{"compound": "Ge(111), with one H on each top Ge atom", "system": "etch step (*Ge)GeH2F + HCl(g) → *GeH + GeH2ClF(g) (HCl breaking the last Ge-Ge back bond), 1.25 nm² cell", "method": "HSE06-D3(BJ)//r²SCAN+rVV10 with a ωB97M-V cluster correction", "remark": "not checked against measurements", "initial-state adsorption energy Ead (negative for binding) [eV]": -0.31, "reaction energy ΔEr (free reactants → free products) [eV]": -0.09, "E(adsorbed products) − E(separated reactants) [eV]": -0.35, "desorption energy of the gas-phase product [eV]": 0.26}
{"compound": "the reaction Ti(CH3)* → Ti* + CH3* on Si/Ti-terminated C54-TiSi2(131) (axes a < b < c)", "method": "harmonic transition-state theory on RPBE//rev-vdW-DF2", "log10 of the forward rate coefficient in s⁻¹ at 200 °C": 2.9, "log10 of the forward rate coefficient in s⁻¹ at 300 °C": 4.6, "log10 of the forward rate coefficient in s⁻¹ at 400 °C": 5.7, "base-10 logarithm of the per-site reverse rate constant in s⁻¹ at 300 °C and unit coverages": 9.8}
{"compound": "gaseous Te(NH2)(NHtBu)", "system": "name: amido(tert-butylamido)tellurium", "method": "G0W0@ωB97X-D3(BJ)//ωB97X-D3(BJ)", "remark": "not checked against measurements", "binding energy of occupied level 2 counted down from the HOMO, degenerate levels counted once [eV]": 8.9, "binding energy of occupied level 3 counted down from the HOMO, degenerate levels counted once [eV]": 10.2, "binding energy of occupied level 4 counted down from the HOMO, degenerate levels counted once [eV]": 11.1, "binding energy of occupied level 5 counted down from the HOMO, degenerate levels counted once [eV]": 12.0, "binding energy of occupied level 6 counted down from the HOMO, degenerate levels counted once [eV]": 12.3, "binding energy of occupied level 7 counted down from the HOMO, degenerate levels counted once [eV]": 13.1}
{"compound": "hydroxylated (101) face of α-cristobalite SiO₂ with 4.9 OH nm⁻² present as single silanols", "system": "band of the symmetric Mo-Cl stretch of Cl bonded to Mo (one mode per cell) at the reacting site after the step O-MoCl4* + N2H4 → O-MoCl3(NHNH2)* + HCl (earlier: MoCl5 binds at O-H and loses Cl as HCl), 1.6 nm² cell", "method": "r²SCAN+rVV10", "remark": "the product may have lower forms", "average length of the stretching bonds [angstrom]": 2.281, "Cartesian interatomic force constant along the bond [eV/Å²]": 13.2}